{"compound": "amorphous InGaZnO4", "system": "metal with the most spin at an O vacancy holding one H (charge 0; with one electron trapped on metals)", "method": "HSE06 on r2SCAN geometries", "remark": "not checked against measurements; a learned potential made the glass; this method's Ga and In couplings were 30 to 70% too small in two measured radicals; the isotropic part lacks core polarization; such forms are almost never the stable ones; most sites may ionize in a larger cell; some sites aren't minima in HSE06; some sites ionize in HSE06; some sites have a separate and much higher structure than the next lower charge's", "¹¹⁵In A_iso, averaged over the 4 sites where it is bonded to 5 O [MHz]": 3042}
{"compound": "amorphous In-Ga-Zn oxide (In:Ga:Zn = 2:1:1)", "system": "In atom (neighbours O at 2.11, 2.12, 2.14, 2.16 and 2.36 Å; nearest metal Ga at 2.98 Å; 2.35 Å from the defect) at an O vacancy with one H 2.3 Å away (charge 0; as H on metal; the missing O was bonded to 4 In; the metals nearest to the vacant site are In at 1.9 Å, In at 2.3 Å, In at 2.6 Å, In at 2.8 Å and In at 3.5 Å)", "method": "HSE06 on r2SCAN geometries", "remark": "not checked against measurements; a learned potential made the glass; this method's Ga and In couplings were 30 to 70% too small in two measured radicals; the isotropic part lacks core polarization; this form is never the stable one in HSE06", "isotropic ¹¹⁵In HFCC [MHz]": 226, "¹¹⁵In A-tensor principal value (smallest by absolute value) [MHz]": 212, "second-strongest principal hyperfine coupling to the indium-115 nucleus [MHz]": 214, "¹¹⁵In hyperfine interaction along the principal axis of strongest coupling [MHz]": 253}